{"formula": "neutral H atom interacting with a neutral Rb atom in vacuum", "case": "lowest-energy state found, classical scattering from the repulsive branch, as a function of c.m. collision energy", "xc": "scalar-relativistic MP2", "remark": "not checked against measurements; less sure, as one determinant describes the pair poorly", "momentum-transport cross section for collisions at 100 eV [Å²]": 1.08, "momentum-transport cross section for collisions at 300 eV [Å²]": 0.457, "momentum-transport cross section for collisions at 1000 eV [Å²]": 0.151, "momentum-transport cross section for collisions at 3000 eV [Å²]": 0.0479}
{"formula": "α-cristobalite SiO2(101) with 4.9 single silanols per nm²", "case": "reaction O-SiH3* + H → O-SiH2* + H2 (hydrogen abstraction by a radical; following O-H* + SiH3(NiPr2) → O-SiH3* + HNiPr2; the grafted Si is bonded to one O of the surface), 1.63 nm² cell", "xc": "r2SCAN+rVV10", "ΔE_ZPE for the forward barrier from the adsorbed state [eV]": -0.01, "zero-point correction to E_TS − E(separated reactants) [eV]": 0.02, "ZPE correction to the reaction energy from separated reactants to separated products [eV]": 0.01}
{"formula": "a-InGaZnO₄ (cooling rate 3 K/ps)", "case": "In atom (with a share of the trapped electrons; neighbours O at 2.12, 2.19, 2.20, 2.28 and 2.28 Å; nearest metal In at 2.96 Å; 2.07 Å from the defect) at an O vacancy holding one H (charge -1; as H on metal; the missing O was bonded to 3 In; nearest metals In at 1.6 Å, In at 2.1 Å, In at 2.2 Å, Ga at 2.9 Å and Ga at 3.5 Å)", "xc": "r2SCAN meta-GGA", "remark": "a learned potential made the glass; metals trap two of the electrons, and in HSE06 such forms are almost never as stable as charge +1", "excess s-electron population in the atomic sphere over that of the same atom in the absence of the defect": 0.05}
{"formula": "clean tantalum (110) surface", "case": "ordered monolayer of the thiol C4H10S (R-SH → RS* + ½ H2, R = butyl), 2-molecule cell, 3.72 molecules/nm²", "xc": "optB88-vdW on rev-vdW-DF2 geometries", "remark": "not checked against measurements", "energy of reaction per attached molecule starting from the unfunctionalised substrate and the gas (negative if downhill) [eV]": -3.10}
{"formula": "an isolated pair of neutral V and Sr atoms", "case": "lowest electronic state found, head-on collision, by centre-of-mass energy", "xc": "scalar-relativistic r2SCAN", "remark": "not checked against measurements", "distance of closest approach r_0 at E = 1000 eV [Å]": 0.570, "distance of closest approach r_0 at E = 3000 eV [Å]": 0.3924}
{"formula": "B1-phase AlN with Zn occupying 25% and Ti occupying 25% of cation sites", "case": "stress-free, Al₂₄Zn₁₂Ti₁₂N₄₈ SQS supercell, one configuration", "xc": "r2SCAN+rVV10", "remark": "this method missed its lab check", "total energy relative to the wurtzite structure [meV per formula unit]": 211.5}
{"formula": "amorphous HfO₂ (6.7 F nm⁻²)", "case": "ligand transfer F* + NbCl5 → Cl* + NbFCl4, which hands Cl to a top Hf atom (originally bonded to 5 F and 1 O), 1.19 nm² supercell", "xc": "RPBE//r2SCAN+rVV10", "remark": "not checked against measurements; one patch of a glass that a learned potential made; the ligand ends on another atom; the surface is metastable, as it has a lower form", "ΔE_r from isolated reactants to desorbed products [eV]": 0.08, "ΔE_des of the gaseous product [eV]": -0.78}
{"formula": "indium zinc oxide (amorphous, 1 In per 3 Zn)", "case": "non-defective cell, melt-quench realization 3", "xc": "r2SCAN ΔSCF", "remark": "such values missed their lab check; a learned potential made the glass", "mean O 1s − In 3d core-level binding energy difference minus that of crystalline In₂O₃ [eV]": 0.03, "mean O 1s − Zn 2p core-level binding energy difference minus that of crystalline ZnO [eV]": -0.46}
{"formula": "gas-phase dissociative ionization e⁻ + ZnEt2(thf) → ZnEt2 + THF⁺ + 2 e⁻", "case": "thf: tetrahydrofuran", "xc": "ωB97M-V//ωB97X-D3(BJ)", "remark": "not checked against measurements", "thermodynamic threshold (T = 0 K) [eV]": 9.57}
{"formula": "β-Ga2O3 (C2/m) with H on 1.67% of the O sites (9.5×10²⁰ cm⁻³)", "case": "periodic array of neutral dopants, site beside 3 Ga (1 of them tetrahedral), at the undoped r2SCAN lattice, site symmetry m, no spin-orbit coupling", "xc": "LAK on r2SCAN geometries", "remark": "the same calculation in HSE06 missed its lab check; another form is close in energy, and other methods may prefer it", "optical (conductivity) effective mass of electrons [m_0]": 0.522, "ħω_p [eV]": 1.59}
{"formula": "neutral Cd atom interacting with a neutral Re atom in vacuum", "case": "lowest-energy state found, separate α and β spatial orbitals", "xc": "scalar-relativistic LDA", "remark": "unlike r2SCAN's", "twice the total spin projection (2S_z) at 0.7 Å": 1, "twice the total spin projection (2S_z) at 0.8 Å": 1, "twice the total spin projection (2S_z) at 2 Å": 3}
{"formula": "wurtzite GaN with Lu on 33.3% of the cation sites", "case": "(0001) film at 0% biaxial strain, one quasi-random Ga32Lu16N48 cell", "xc": "r2SCAN meta-GGA", "remark": "not checked against measurements", "kt² [%]": 9.7}
{"formula": "aqueous cleavage of the Si-N bond of Si(SiH3)(NH2)2-NHSiH3 (a cluster model of silicon-rich nitride) by water (helped by H3PO4)", "case": "associative pathway, 3 additional explicit waters, etchant concentration 1 mol/L", "xc": "ωB97M-V/SMD//B3LYP-D4", "remark": "this method missed its lab check", "free energy of the pre-reaction complex with respect to the isolated reactants at 25 °C [kJ/mol]": -4.9, "Gibbs energy of activation Δ‡G for TS1 measured from the isolated reactants (formation of the Si-O bond, 25 °C) [kJ/mol]": 24.7, "ΔG of the first intermediate (adduct) vs. separated reactants at 25 °C [kJ/mol]": -0.2, "ΔG(separated reactants → TS2) at 25 °C with 2 H transfers in TS2 [kJ/mol]": 4.0, "relative Gibbs energy of the adduct INT2 (25 °C, separated reactants as zero) [kJ/mol]": -50.3, "Gibbs free energy change at 25 °C from the isolated reactants to the third transition state (transfer of hydrogen) [kJ/mol]": -4.2}
{"formula": "additional C atom in a-Ti₄₂Si₈N₅₀", "case": "ensemble average over cells", "xc": "r2SCAN meta-GGA", "remark": "not checked against measurements; the glass itself settled at a saddle, which makes this unsure; a site's energy may be too low, if the glass itself settled; a learned potential made the glass", "zero-point correction to the activation energy of diffusion [eV]": -0.03}
{"formula": "gas-phase reaction AlH2Br → AlH + HBr", "xc": "transition-state theory on PBE0-D3(BJ) with Lindemann falloff", "remark": "the same calculation in ωB97M-V missed its lab check on main-group rates; the saddle lies below the separated products", "log10 of the rate constant in s⁻¹ at 300 °C in 100 Pa of N₂": -13.4}
{"formula": "one In atom on free-standing monolayer 1H-WSe2 with two Se vacancies, one in each face and as close as they can be", "case": "where it lands, in a periodic sheet of 79 atoms", "xc": "HSE06+rVV10 on r2SCAN+rVV10 geometries", "HOMO level, with the atom-side vacuum level as zero [eV]": -4.85, "LUMO energy relative to the vacuum level on the atom's side [eV]": -4.03}